Computed values

r2SCAN meta-GGA gives Al2CS (P-4m2) (temp. 300 K) a phonon frequency below which 50% of the heat is carried of 143 cm-1 and a phonon frequency below which 90% of the heat is carried of 265 cm-1. r2SCAN meta-GGA predicts that NaLiNb2Se4 (P-3m1) (at 600 K) has a phonon frequency below which 50% of the heat is carried of 90 cm-1 and a phonon frequency below which 90% of the heat is carried of 130 cm-1. r2SCAN meta-GGA gives CuBS2 (I-42d) (at 600 K) a phonon frequency below which 50% of the heat is carried of 56 cm-1 and a phonon frequency below which 90% of the heat is carried of 209 cm-1. r2SCAN meta-GGA predicts that KTb2CuS4 (Cmcm) (at 300 K) has a phonon frequency below which 50% of the heat is carried of 46 cm-1 and a phonon frequency below which 90% of the heat is carried of 92 cm-1. r2SCAN meta-GGA predicts that Cr (Im-3m) (temp. 300 K) has a phonon frequency below which 50% of the heat is carried of 183 cm-1 and a phonon frequency below which 90% of the heat is carried of 256 cm-1. r²SCAN+rVV10 predicts that HfSe3 (P2_1/m) (temp. 600 K) has a phonon frequency below which 50% of the heat is carried of 40 cm-1 and a phonon frequency below which 90% of the heat is carried of 97 cm-1. r2SCAN meta-GGA gives Ca3SiO (Pnma) (at 600 K) a phonon frequency below which 50% of the heat is carried of 101 cm-1 and a phonon frequency below which 90% of the heat is carried of 295 cm-1. r²SCAN+rVV10 predicts that K2Sb4S7 (C2/c) (temp. 300 K) has a phonon frequency below which 50% of the heat is carried of 26 cm-1 and a phonon frequency below which 90% of the heat is carried of 110 cm-1. r2SCAN meta-GGA predicts that GdScS3 (Pnma) (temp. 600 K) has a phonon frequency below which 50% of the heat is carried of 49 cm-1 and a phonon frequency below which 90% of the heat is carried of 239 cm-1. r2SCAN meta-GGA gives NdCrS3 (Pnma) (temp. 300 K) a phonon frequency below which 50% of the heat is carried of 61 cm-1 and a phonon frequency below which 90% of the heat is carried of 180 cm-1. r²SCAN+rVV10 predicts that BaSr2Te3 (P-3m1) (temp. 300 K) has a phonon frequency below which 50% of the heat is carried of 55 cm-1 and a phonon frequency below which 90% of the heat is carried of 90 cm-1. r2SCAN meta-GGA gives CaTiTeO6 (P312) (temp. 600 K) a phonon frequency below which 50% of the heat is carried of 78 cm-1 and a phonon frequency below which 90% of the heat is carried of 214 cm-1. r2SCAN meta-GGA gives ScSnF7 (P2_1/c) (temp. 300 K) a phonon frequency below which 50% of the heat is carried of 55 cm-1 and a phonon frequency below which 90% of the heat is carried of 234 cm-1. r2SCAN meta-GGA predicts that FeAsP (P2_1/c) (temp. 600 K) has a phonon frequency below which 50% of the heat is carried of 112 cm-1 and a phonon frequency below which 90% of the heat is carried of 227 cm-1. r2SCAN meta-GGA gives NaNbSeS (P6_3mc) (temp. 600 K) a phonon frequency below which 50% of the heat is carried of 92 cm-1 and a phonon frequency below which 90% of the heat is carried of 145 cm-1. r2SCAN meta-GGA gives CsH3P2O6 (P-1) (temp. 300 K) a phonon frequency below which 50% of the heat is carried of 35 cm-1 and a phonon frequency below which 90% of the heat is carried of 398 cm-1. r²SCAN+rVV10 predicts that La3Cu3Bi4 (I-43d) (temp. 600 K) has a phonon frequency below which 50% of the heat is carried of 42 cm-1 and a phonon frequency below which 90% of the heat is carried of 84 cm-1. r2SCAN meta-GGA gives ScTaP (Pnma) (at 600 K) a phonon frequency below which 50% of the heat is carried of 74 cm-1 and a phonon frequency below which 90% of the heat is carried of 164 cm-1. r2SCAN meta-GGA predicts that IrPSe (Pca2_1) (temp. 600 K) has a phonon frequency below which 50% of the heat is carried of 85 cm-1 and a phonon frequency below which 90% of the heat is carried of 142 cm-1. r2SCAN meta-GGA gives Ga2Al4O9 (P-3c1) (at 600 K) a phonon frequency below which 50% of the heat is carried of 108 cm-1 and a phonon frequency below which 90% of the heat is carried of 290 cm-1. r2SCAN meta-GGA gives Sr2TbRuO6 (P21/c) (at 600 K) a phonon frequency below which 50% of the heat is carried of 60 cm-1 and a phonon frequency below which 90% of the heat is carried of 184 cm-1. r2SCAN meta-GGA predicts that Nd4Si2O7Se3 (I4_1/amd) (temp. 600 K) has a phonon frequency below which 50% of the heat is carried of 52 cm-1 and a phonon frequency below which 90% of the heat is carried of 206 cm-1. r2SCAN meta-GGA predicts that scheelite-type BaMoO4 (I41/a) (at 600 K) has a phonon frequency below which 50% of the heat is carried of 50 cm-1 and a phonon frequency below which 90% of the heat is carried of 193 cm-1. r²SCAN+U predicts that ZnCoF4 (P2_1/c) (temp. 300 K) has a phonon frequency below which 50% of the heat is carried of 83 cm-1 and a phonon frequency below which 90% of the heat is carried of 201 cm-1. r²SCAN+U gives Y2NiTiO6 (P2_1/c) (temp. 300 K) a phonon frequency below which 50% of the heat is carried of 63 cm-1 and a phonon frequency below which 90% of the heat is carried of 203 cm-1. r²SCAN+rVV10 predicts that GeSi2Se6 (C2/c) (temp. 300 K) has a phonon frequency below which 50% of the heat is carried of 31 cm-1 and a phonon frequency below which 90% of the heat is carried of 105 cm-1. r2SCAN meta-GGA gives YSc3O6 (Ia-3) (temp. 600 K) a phonon frequency below which 50% of the heat is carried of 71 cm-1 and a phonon frequency below which 90% of the heat is carried of 157 cm-1. r2SCAN meta-GGA gives ZnScGaO4 (Imma) (temp. 600 K) a phonon frequency below which 50% of the heat is carried of 67 cm-1 and a phonon frequency below which 90% of the heat is carried of 201 cm-1. r2SCAN meta-GGA predicts that CaTaF7 (P2_1/m) (temp. 300 K) has a phonon frequency below which 50% of the heat is carried of 53 cm-1 and a phonon frequency below which 90% of the heat is carried of 495 cm-1. r2SCAN meta-GGA gives SrLa2O4 (Pnma) (at 300 K) a phonon frequency below which 50% of the heat is carried of 56 cm-1 and a phonon frequency below which 90% of the heat is carried of 229 cm-1. r²SCAN+rVV10 gives Ba3Zn2P4 (C2/m) (temp. 600 K) a phonon frequency below which 50% of the heat is carried of 42 cm-1 and a phonon frequency below which 90% of the heat is carried of 99 cm-1. r2SCAN meta-GGA predicts that MgPdTeO6 (P-31c) (at 300 K) has a phonon frequency below which 50% of the heat is carried of 100 cm-1 and a phonon frequency below which 90% of the heat is carried of 176 cm-1.